DFT results

Q: What does LAK on r2SCAN geometries give for a Ga atom (neighbours O at 1.83, 1.89 and 1.94 Å; H at 1.52 Å; nearest metal Ga at 3.11 Å; 1.52 Å from the defect) at an O vacancy holding one H (charge -1; as H on metal; the missing O was bonded to 1 In and 2 Ga; nearest metals In at 1.7 Å, Ga at 1.9 Å, Ga at 1.9 Å, Ga at 3.2 Å and Ga at 3.6 Å) in In-Ga-Zn oxide (amorphous, 1:4:1 metal atomic ratio) (remark: such values missed their lab check; a learned potential made the glass; metals trap two of the electrons, and in HSE06 such forms are almost never as stable as charge +1)?
A: The quadrupole interaction constant C_Q of the ⁷¹Ga nucleus is -26.2 MHz and the electric field gradient asymmetry parameter is 0.46.

Q: What does DD-RSH-CAM give for a substitutional Pb impurity at the Ge site (Pb_{Ge}) in rutile GeO2 (remark: a charge may not be stable; a further charge may be stable)?
A: The sole stable charge state is 0.00 e.

Task: estimate the r2SCAN+rVV10 result for the etch step *NiCl + *Cl → NiCl2(g) (the Ni is an adatom, and takes Cl from the terrace) on Ni(111) with 4.8 Cl per nm² on its terrace (0.83 nm² cell) (remark: not checked against measurements; the open-shell product is less sure).
Answer: desorption energy of the volatile product 2.82 eV and negative of the adsorption energy of the gaseous product in its most stable adsorbed form found 3.09 eV

Q: What does optB86b-vdW give for a HfS2 monolayer on a polar CuInP2S6 monolayer ((√3×√3)R30° on (1×1), polar layer strained to fit, with HfS2 on its Cu-free face and its dipole pointing away from that face) (remark: not checked against measurements; this method probably binds layers somewhat too strongly)?
A: The interlayer adhesion energy is 20.37 meV/Å^2.

Q: What does LAK with a full core hole on r2SCAN geometries give for an O atom (neighbours Ga at 1.77 Å (which has 4 O), Ga at 1.78 Å (4 O); 2.84 Å from the defect) at an O vacancy (charge +2; the missing O was bonded to 3 Ga; nearest metals Ga at 2.2 Å, Ga at 2.4 Å, Ga at 2.5 Å, Ga at 2.5 Å and Ga at 2.8 Å) in amorphous gallium zinc oxide with an atomic Ga:Zn ratio of 5:1 (remark: such values missed their lab check; a learned potential made the glass; includes a lasting rearrangement of the glass)?
A: The defect-induced shift of the same atom's O K-edge onset is -1.40 eV and the shift of the intensity-weighted mean energy of the O K-edge absorption vs. the same atom with the defect absent is 0.00 eV.

Task: estimate the HSE result for a substitutional Ti impurity at the Hf site (Ti_{Hf}) in ferroelectric orthorhombic HfO2 (charge +1, spin 1/2, about C1 symmetry, nucleus: O with 2 Hf at 2.13 to 2.26 Å, 1 Ti at 2.14 Å and 1 O at 2.29 Å, with the most spin) (remark: a lower, rearranged state exists; the electron may be partly the host's own).
Answer: oxygen-17 hyperfine interaction tensor eigenvalue closest to zero 33.3 MHz, ¹⁷O principal hyperfine coupling constant (middle by magnitude) 35.6 MHz, oxygen-17 hyperfine interaction tensor eigenvalue farthest from zero -245 MHz and core-polarization contribution to the ¹⁷O isotropic hyperfine coupling constant 80.7 MHz

Task: estimate the TASK on r2SCAN geometries result for anatase TiO2 (I41/amd) with Ta on 6.25% of the Ti sites (1.8×10²¹ cm⁻³) (periodic array of neutral dopants, at the undoped r2SCAN lattice, no spin-orbit coupling) (remark: not checked against measurements).
Answer: valence-band shift ΔEv relative to the undoped crystal, aligned at the host cores -0.124 eV, valence-band-edge spectral weight after doping 99 %, Ta character at the top of the valence band 0.2 %, shift of the conduction band minimum on doping, referenced to the host atomic cores 0.048 eV, Bloch spectral weight of the CB edge 99 % and proportion of the CBM wavefunction residing on Ta 3.0 %

Task: estimate the HSE result for a near-interface O vacancy with incorporated NH in model 2 of the a-SiO2/a-InGaZnO4 stack (within non-crystalline InGaZnO4, 2.3 Å from interface no. 1) (remark: one site in one model; the defect moves or rebonds away from this site; an unsure charge correction; a lower structure may be missing; the passivant doesn't stay bonded at the defect; includes a wider rearrangement of the stack; not checked against measurements).
Answer: NH binding energy Eb (free-radical reference, EF at the a-InGaZnO4 VBM, positive = bound) 7.32 eV and energy required to remove the bound NH as a free radical with the electron chemical potential at mid-gap of amorphous InGaZnO4 2.31 eV